Simulation summary

Cl on the N site (site 1 of 4) in ZrTi6N7 (space group I4/mmm, tetragonal) (x_Cl = 7.14%) was studied in DFT (PBEsol), where its DOS near EF (about ±0.4 eV) equals 0.432 states/eV per atom.
a CsPbAs(010) slab (space group R3m, rhombohedral) (10.9 Å thick layer) was studied in SG4 (remark: doubtful: it includes the strain energy of another functional's geometry), where its surface energy equals 0.33 J/m^2.
Within HSE06 hybrid DFT, a Hf2AlN(11-20) slab (space group R-3m, rhombohedral) (7.9 Å thick layer) is found to have a calculated band gap of 0.00 eV.
Within DFT (PBEsol), a neutral Ta vacancy defect in TaCuGe (space group Pnma, orthorhombic) (24-atom supercell) is found to have a DOS near EF (about ±0.4 eV) of 0.366 states/eV per atom.
A neutral Cu interstitial in Ge3BiGaTe6 (space group Cm) (33-atom cell) was studied in rMS-RPBEl, where its DOS near EF (about ±0.4 eV) equals 0.320 states/eV per atom.
Within rev-vdW-DF2, a 2D sheet of In2Sb4Te9 (space group Cm, monoclinic) (2L) (remark: doubtful: the gap is so narrow that the bands may be inverted) is found to have an electron band mass of 0.28 m_0.
Within DFT-LDA, a 2D sheet of RuS (space group P4/nmm, tetragonal) (4L) is found to have a calculated band gap of 0.00 eV.
Within HSE06 hybrid DFT, a thin (0001)-oriented layer of Mg4PdAu2 (around 15 Å in thickness, indices relative to the ordered structure's axes, outermost Mg exchanged for Al) is found to have a calculated band gap of 0.00 eV.